DFT results

At the r2SCAN meta-GGA level, a neutral indium-site vacancy in cubic InAg2La in No. 225 (In-rich conditions) shows a formation enthalpy of 2.5 eV.
According to r2SCAN meta-GGA, a neutral zinc-site vacancy in rhombohedral Zn3RuMg2 in No. 166 (Zn-rich conditions) has a formation enthalpy of 1.6 eV.
At the r2SCAN meta-GGA level, a neutral oxygen-site vacancy in cubic Zr8Ba7CsO24 in No. 221 (O-rich conditions) shows a formation enthalpy of 0.3 eV.
According to r2SCAN meta-GGA, a neutral indium-site vacancy in cubic In3Pt4Zr4Te in No. 215 (In-rich conditions) has a formation enthalpy of 2.8 eV.
At the r2SCAN meta-GGA level, a neutral N vacancy in Mn3VN4 in Pm-3m (N-rich) shows a formation enthalpy of 0.8 eV.
According to r2SCAN meta-GGA, a neutral nitrogen-site vacancy in tetragonal Ti2Mn3N5 in No. 139 (N-rich conditions) has a formation enthalpy of 0.8 eV.
At the r2SCAN meta-GGA level, a neutral sulfur-site vacancy in tetragonal In4GeS3 in No. 139 (S-rich conditions) shows a formation enthalpy of 1.8 eV.
According to r2SCAN meta-GGA, a neutral nitrogen-site vacancy in orthorhombic Mg3AsN in No. 62 (N-rich conditions) has a formation enthalpy of 4.3 eV.
At the r2SCAN meta-GGA level, a neutral tungsten-site vacancy in tetragonal OsW6NbTa2 in No. 123 (W-rich conditions) shows a formation enthalpy of 3.1 eV.
According to r2SCAN meta-GGA, a neutral selenium-site vacancy in monoclinic Bi2Y2Sr9Se9 in No. 12 (Se-rich conditions) has a formation enthalpy of 5.0 eV.
At the r²SCAN+rVV10 level, a neutral iodine-site vacancy in trigonal BiMgSrI in No. 164 (I-rich conditions) shows a formation enthalpy of 3.6 eV.
According to r2SCAN meta-GGA, a neutral indium-site vacancy in cubic In16Au15Th16 in No. 217 (In-rich conditions) has a formation enthalpy of 2.5 eV.